GGA-PBEsol predicts that the (001) facet of orthorhombic magnesium tungsten nitride (Mg3WN3) in Cmcm, #63 (8.9 Å thick film) has a work function of 3.33 eV. GGA-PBEsol gives the (001) surface of LaAsP in P21/c (10.1 Å film) (remark: doubtful) a work function of 3.32 eV. Experiment gives ScB2 (P6/mmm) a work function of 2.8 eV (Richardson value, stabilized emission, A = 4.6 A/cm2/K2, thermionic emission). LDA predicts that an AlB2-type ScB2(10-11) slab (8.5 Å thick film) has a work function of 4.06 eV. r²SCAN predicts that a trigonal intermetallic Pt3Cu2(10-10) slab in P-3m1, #164 (7.0 Å thick film) has a work function of 5.09 eV.